| Formula | Symmetry | System | Method | Work function [eV] |
|---|---|---|---|---|
| rhombohedral Co3NiO8 | R-3m, #166 | sheet, 2L | LDA | 7.88 |
| trigonal Pt2PdSn6 | P-3m1, #164 | (10-10) slab, thickness t = 3.9 Å | r2SCAN | 4.60 |
| rhombohedral RbCrSe2 | R3m, #160 | (11-20) slab, thickness t = 3.8 Å | BLYP | 2.88 |
| tetragonal Au5Zn4Ge | P4/mmm, #123 | (101) slab, thickness t = 6.3 Å | vdW-DF | 4.47 |